| crystal | space group | case | theory | remark | energy of substitution [eV] |
|---|---|---|---|---|---|
| hexagonal CoNiAl₆ | P6̄m2, no. 187 | iron atom occupying a nickel lattice site (Fe(Ni)), 1 in every 4 substituted | DFT-PBEsol | - | -0.64 |
| cubic lanthanum stannate (La₂Sn₂O₇) | Fd3̄m, no. 227 | niobium atom occupying a tin lattice site (Nb(Sn)), 1 in every 8 substituted | DFT-PBEsol | doubtful | -2.23 |
| trigonal PdCo₂NiGe₂ | P3m1, no. 156 | platinum atom occupying a nickel lattice site (Pt(Ni)), 1 in every 6 substituted | DFT-PBEsol | - | 0.27 |
| orthorhombic pentatantalum trisilicide (Ta₅Si₃) | Fmmm, no. 69 | platinum atom occupying a tantalum lattice site (Pt(Ta)) (site 1 of 3), 1 in every 20 substituted | DFT-PBEsol | - | 0.57 |